{"formula": "monoclinic Hf0.5Zr0.5O2, space group P21/c, doped with yttrium (6.25% of cation sites) and containing 1.56% compensating oxygen vacancies", "case": "stress-free, Hf15Zr15Y2O63 SQS supercell, one configuration", "xc": "HSE06 on r2SCAN+rVV10 geometries", "remark": "not checked against measurements", "calculated band gap (counting any defect levels) [eV]": 5.24}
{"formula": "macedonite (PTO)", "xc": "DD-PBE0 on r2SCAN+rVV10 geometries", "remark": "functionals give different forms of the perovskite cell", "calculated band gap [eV]": 2.84}
{"formula": "polar orthorhombic (Pca21) ZrO2 with Y on 6.25% of the cation sites and compensating vacancies on 1.56% of the O sites", "case": "(111) film at +2% biaxial strain, one quasi-random Zr30Y2O63 cell, uniform polarization reversal through the tetragonal structure", "xc": "HSE06 on r2SCAN+rVV10 geometries", "remark": "the tetragonal structure is distorted", "calculated band gap (at the transition state) [eV]": 5.13}
{"formula": "rutile-structured TiO2", "case": "I-4 film, (001) orientation, in-plane lattice interpolated 50% from unstrained toward SnO2", "xc": "DD-PBE0 on r2SCAN+rVV10 geometries", "remark": "not checked against measurements; its symmetry isn't settled", "calculated band gap [eV]": 3.12}